| Formula | Space group | Functional | net magnetic moment μ [Bohr magnetons per atom] |
|---|---|---|---|
| Ba2 S5 W1 | No. 140 | DFT-r2SCAN | 0.00 |
| Bi2 Ir1 O5 | No. 12 | r2SCAN+rVV10 | 0.00 |